DFT results

Formula, System, Method, Remark, Binding energy per atom relative to isolated adatoms (positive = bound) [eV], Energy required to detach a single atom from the cluster onto the bare surface as an isolated adatom [eV]
3-atom tin cluster supported on monolayer PtSe₂ in the 1T phase, "most favorable adsorption geometry found, cluster unreacted with the surface", PBEsol, the same calculation in r2SCAN+rVV10 missed its lab check, 0.69, 1.28